First-principles data

* Lu₂Zr₂O₇ (021) surface (No. 12): r²SCAN surface energy 1.2 J/m^2
* BeZnGe2As4 (I-4), (100) surface: r²SCAN r2SCAN-calculated energy of nondissociative adsorption of H₂ -0.07 eV
* Nb₅Ir₇ (111) surface (No. 25): r²SCAN surface energy 2.6 J/m^2
* Ag₂CuPS₄ (110) surface (No. 31): r²SCAN surface energy 0.2 J/m^2
* tetragonal perovskite TiSnO₃ (No. 99): r²SCAN magnetic moment per atom 0.0 μB/atom
* MgCd2Se2S (Cmc21): r²SCAN calculated density 4.55 g/cm^3, energy relative to competing phases 34 meV per atom, atomization energy per atom 3.01 eV atom⁻¹
* TiSnO₄ (No. 109), without spin polarization: r²SCAN+U+rVV10 calculated density 5.69 g/cm^3
* BaGeTeO₆ (No. 188), gap: HSE06, wavelength: 589, thickness: 500: r²SCAN with spin-orbit coupling, by independent particles and with the shift to HSE06's gap, at long wavelengths n(0) (IPA, with SOC) 1.79, independent-particle birefringence in the long-wavelength limit including SOC 0.022
* Fe2IrGa (F-43m): r²SCAN+rVV10 incompressibility 206 GPa
* Pd₃₂O (No. 215), without spin polarization: r²SCAN ΔH_f 0.0 eV atom⁻¹
* Tb₃AuO₆ (No. 2): HSE (remark: 4f levels left out) computed E_g (direct) 3.57 eV, computed band gap with SOC 3.49 eV
* Sr₉Sn₃O₂ (No. 164), phosphorus at an interstitial site (Pᵢ): the study of a defect (r²SCAN, against HSE06's band edges) ΔH_f of the defect at E_F = E_VBM + E_g/2 in its most favorable growth limit 0.91 eV, interstitial formation energy at mid-gap (elemental reference) -2.29 eV